Calculated properties

Calculations on an O atom (bonded to 2 In and 2 Ga at 1.88 to 2.35 Å) in a-InGaZnO₄ (cooling rate 270 K/ps) (quenched sample no. 6, free of defects) with HSE06 on r2SCAN geometries (remark: such values missed their lab check; a learned potential made the glass) yield a ¹⁷O QCC (C_Q) of 3.74 MHz. Calculations on gaseous Cu(acac)(thf) (acac: acetylacetonato, thf: tetrahydrofuran) with PBE0-D3(BJ) yield a shortest Cu–O bond distance between the central atom and a ligand of 1.866 Å, a max. Cu-O bond length (central atom to ligand) of 2.091 Å, an intrinsic atomic orbital partial charge on the central copper of 0.67 e and a Q_Bader of the central Cu of 0.69 e. With r2SCAN ΔSCF on r2SCAN+rVV10 geometries, we obtain for an O atom (in a molecule with no bond to the surface; bonded to H and C; donating an H bond to O) of intact adsorbed CF3COOH on α-cristobalite SiO₂ (101) with silanol number αOH = 4.9 nm⁻² (single silanols) (0.61 nm⁻² coverage) (remark: not checked against measurements) a BE(O 1s) − BE(O 1s of O bonded to H and C in gaseous CF₃COOH) of -1.21 eV, an initial-state part of the O 1s shift (relative to O bonded to H and C in gaseous CF3COOH) of -0.07 eV and a final-state (screening) part of the O 1s shift (relative to O bonded to H and C in gaseous CF3COOH) of -1.14 eV. With r2SCAN meta-GGA, we obtain for a helium interstitial defect in rock-salt titanium mononitride (space group Fm-3m) (at the energy minimum of the migration path) (remark: not checked against measurements) a relaxation volume of 5.8 Å^3. With harmonic transition-state theory on optB88-vdW//rev-vdW-DF2, we obtain for C₂H₂(a) → CHC(a) + H(a) on the Mo(110) facet (remark: the same calculation in rev-vdW-DF2 missed its lab check on barriers) a log10 of the rate constant of the forward reaction in s⁻¹ at 200 °C of 3.2, a log10 of the rate constant of the forward reaction in s⁻¹ at 300 °C of 5.0, a log10 of the rate constant of the forward reaction in s⁻¹ at 400 °C of 6.3, a common logarithm of the rate constant of the back reaction in s⁻¹ per site, at 300 °C and unit coverages of 4.0 and a log10 of the fraction of gas-phase collisions with the surface that lead to reaction at 300 °C of 0.0. Calculations on gaseous TaF4(OSiMe3) (name: tetrafluoro(trimethylsiloxo)tantalum) with ωB97M-V without VV10//ωB97X-D3(BJ) yield a magnitude of the dipole moment of 4.15 D. With r2SCAN-D4//ωB97X-D3(BJ), we obtain for bond scission in a free Zr(SH)₄ molecule to form Zr(SH)₃ and SH (remark: not checked against measurements) a BDE at 0 K of 3.79 eV. Calculations on the reaction Ru(dmbd)(CO)2* + H2 → Ru(dmbd)(CO)(H2)* + CO on β-Si3N4(0001) with 6.0 OH and 6.0 NH per nm², carrying the product of Ru(dmbd)(CO)3 → Ru(dmbd)(CO)2* + CO (1.50 nm² periodic slab, gas held at 10 Pa) with transition-state theory on HSE06-D3(BJ)//r2SCAN+rVV10 (remark: not checked against measurements; the adsorbed and transition states count from slightly different forms of the surface; the reference surface relaxed to a lower form; the slab has a lower form) yield a log10 of the rate constant from the adsorbed state in s⁻¹ at 250 °C of -4.4. With optB88-vdW//rev-vdW-DF2, we obtain for the reaction RhCp(CO)2* → Rh(CO)2* + (Cp)* on Rh(111) precovered with 5.7 NH per nm² (simulation cell of 1.57 nm² in the surface plane) (remark: the same calculation in rev-vdW-DF2 missed its lab check on clean surfaces' barriers; the barrier may be too high, as the path starts above the reactants' lowest state; DFT didn't follow the whole path) an activation barrier relative to the adsorbed reactant of 0.99 eV and a TS energy vs. gas-phase reactant of -1.50 eV. Calculations on a bromine interstitial defect in NiAl (nickel monoaluminide) (space group Pm-3m) (ground-state configuration, Br adjacent to 4 Ni and 4 Al) with r2SCAN meta-GGA yield a Br Bader charge of -0.99 e and a Br Bader volume of 17.4 Å^3. With harmonic transition-state theory on rev-vdW-DF2, we obtain for the dissociation of adsorbed O₂ into 2 O adatoms on Ru(0001) at an acetylacetonate coverage of 2.5 nm⁻² (1.59 nm² cell, acac: acetylacetonate) (remark: this method missed its lab check on clean surfaces' barriers; the barrier may be far too high, as the top wasn't joined to the reactant; any barrier to entering the layer is left out; no saddle, as the path falls straight to the products) a common logarithm of the reaction probability per surface collision from the gas phase at 300 °C, layer blocking not included of 0.0. With r2SCAN meta-GGA, we obtain for interstitial H next to interstitial H in α-Al2O3 (space group R-3c) (charge 0, Ci symmetry, local vibrational mode: the 4th highest of 5, mainly a rattling of the whole H2 molecule) a harmonic wavenumber of 1150 cm⁻¹. With r2SCAN ΔSCF on r2SCAN+rVV10 geometries, we obtain for an F atom (bonded to Si of the surface; F-surface Si 1.65 Å) of reacted NF3 (split into N (on Si) and 3 × F (on Si)) on Si(100)-(2×1), with one Cl on each dimer atom (coverage 0.85 per nm²) (remark: other products may be lower) a BE(F 1s) relative to E_vac of the surface prior to adsorption (single-line experimental calibration) of 691.37 eV. Calculations on the reaction Ca(acac)2* → Ca vacancy + Ca(acac)2(g) at a top Ca atom (originally bonded to 7 F) on CaF2(111) (1.52 nm² cell) with RPBE//r2SCAN+rVV10 (remark: not checked against measurements; crowded by its periodic images) yield a desorption energy of the etching product of 1.49 eV. Calculations on a surface O atom (bonded to 2 Zr, and to Mo of the adsorbate; 0.2 Å above the adsorbate-free surface's top heavy atom) beside the adsorbed product of the step MoO2Cl2 → MoO2Cl* + Cl* on pristine monoclinic ZrO₂(-111) (0.75 nm⁻² coverage) with r2SCAN on r2SCAN+rVV10 geometries (remark: the product may have lower forms) yield a Bader atomic charge q(O) in the electronic ground state of -1.11 e and a Bader atomic charge q(O) in the core-hole final state, hole charge counted of -0.73 e. Calculations on the intrinsic-type stacking fault on the (111) plane of BeSe (beryllium selenide) (space group F-43m) with LDA on r2SCAN geometries yield a potential energy offset for electrons across the fault, cation-face side minus anion-face side of -0.022 eV.